First-principles data

Within GGA-PBEsol, RbAu3PI (space group No. 156) (remark: doubtful) is found to have an I–neighbour distance averaged over the 3 closest atoms of 2.812 Å.